DFT results

r2SCAN+rVV10 run on a free-standing (001) film of 6 cation layers cut from brookite (Pbca) TiO2, indexed on a 9.2 × 5.4 × 5.1 Å cell, with 2 × (O added as a peroxide) on each face per 50 Å² cell (remark: not checked against measurements; these methods wrongly put other TiO2 phases below rutile) finished: E_rel (refs. bulk P42/mnm rutile and free O₂, 0 K) = 409.0 meV per cation, E_bulk(parent crystal) − E_bulk(rutile, P42/mnm) = -15.8 meV per cation